{"compound": "Fe2CoNi", "space_group": "Fm-3m, cubic", "system": "at 6 GPa", "method": "DFT (r2SCAN)", "density of states within about 0.2 eV of the Fermi level [states/eV per atom]": 1.216, "spin polarisation near the Fermi level [%]": -78.68, "largest spin moment on one atom [μB]": 3.000}
{"compound": "SrMn2Si2", "space_group": "P4mm, tetragonal", "method": "DFT (PBE)", "density of states within about 0.2 eV of the Fermi level [states/eV per atom]": 0.574, "spin polarisation near the Fermi level [%]": -51.82, "largest spin moment on one atom [μB]": 2.279}
{"compound": "FeCoC2O6", "space_group": "R-3, rhombohedral", "system": "-2.4% biaxial strain in the (0001) plane", "method": "PBE+U", "density of states within about 0.2 eV of the Fermi level [states/eV per atom]": 0.408, "spin polarisation near the Fermi level [%]": -100, "largest spin moment on one atom [μB]": 3.657}
{"compound": "CoPd3Ge2Si2", "space_group": "Pm, monoclinic", "system": "at 9 GPa", "method": "LDA (VWN)", "density of states within about 0.2 eV of the Fermi level [states/eV per atom]": 0.286}